| Compound | Symmetry | System | Theory | Remark | Effective mass of electrons [m₀] | expt. |
|---|---|---|---|---|---|---|
| wurtzite CuCl | P63mc | +1.6% uniaxial strain along [1-100], other dimensions held | GFN1-xTB (tight binding) | - | 0.41 | unstrained CuCl (phase not stated): electron mass = 0.43 m_e (weighted average over directions) |
| antifluorite K2SnCl6 | - | - | PBEsol | - | 0.44 | - |
| PbSiCTe | R3m, #160 | at 2 GPa | r2SCAN | doubtful: the gap is so narrow that the bands may be inverted | 0.27 | - |
| Al3InN4 | Pm-3m, #221 | - | r2SCAN | - | 0.36 | - |
| SrPbTi2O6 | P4/mmm | - | PBE | doubtful | 0.65 | - |
| cubic BaTiO3 | Pm-3m, #221 | - | PBEsol | doubtful: the pseudopotential, basis or grid may have caused an error | 0.61 | BaTiO3 (P4mm): electron mass = 6.5 m_e (n-type) |
| orthorhombic ZnSiN2 | - | -3% uniaxial strain along [001] | LDA | - | 0.37 | - |
| Ta2O5 | Pbam | - | PBEsol | - | 0.69 | - |
| TaVO5 | Pm, #6 | - | LDA | doubtful | 0.96 | - |
| Ag3CuCl2Br2 | R-3m, #166 | - | LDA | - | 0.21 | - |
| ScAlN2 | Cm | +3% uniaxial strain along [001] | PBE | doubtful | 1.59 | - |
| YGaAl4N6 | Cm, #8 | on the lattice of ScGaAl4N6 | PBE | - | 0.30 | - |
| layered perovskite Na2La2Ti3O10 | - | - | PBEsol | - | 0.58 | - |
| Ga5AlN6 | P3m1, #156 | +1% uniaxial strain along [11-20], other dimensions held | PBEsol | - | 0.19 | - |
| ZnSiCl6 | R-3, #148 | - | PBEsol+D3 | - | 0.50 | - |
| WMoSe4 | - | sheet, +0.75% uniaxial strain along a shortest lattice vector | GLLB-SC | - | 0.45 | - |
| Ba2HgAl2O6 | R-3m, #166 | - | PBEsol | - | 0.25 | - |
| BaSrTi2O6 | Cmmm | on the lattice of BaSrHf2O6 | r2SCAN | - | 0.71 | - |
| In3GaSe4 | - | 2D sheet, +4.8% uniaxial strain in its plane, at right angles to a shortest lattice vector | PBE | - | 0.17 | - |
| CdZn2Te3 | C2221, #20 | +0.75% biaxial strain in the (100) plane | PBE | - | 0.07 | - |
| NaBiS2 | R-3m, #166 | - | PBEsol | - | 0.23 | - |
| rutile TiO2 | P42/mnm | +1.5% biaxial strain in the (001) plane | PBE | doubtful | 0.83 | unstrained TiO2 (anatase, I41/amd): electron mass = 1 m_e (single crystal) |
| Li7VO6 | R3 | - | PBEsol | doubtful | 2.07 | - |
| SnC | R3m | +1.5% biaxial strain in the (0001) plane | PBE | - | 0.06 | - |